## YScS$_{2}$Br$_{2}$ (Pmm2)
r2SCAN+rVV10 results
calculated direct band gap: 2.64 eV

## Co$_{3}$Ni$_{4}$Rh$_{2}$ (C2/m)
DFT-r2SCAN results
Co 3d orbital occupancy per atom: 7.7
centroid of the occupied Co 3d PDOS (E$_{F}$ = 0): -2.93 eV
Ni 3d orbital occupancy per atom: 8.8
centroid of the occupied Ni 3d PDOS (E$_{F}$ = 0): -2.32 eV
Rh 4d orbital occupancy per atom: 8.4
centroid of the occupied Rh 4d PDOS (E$_{F}$ = 0): -3.31 eV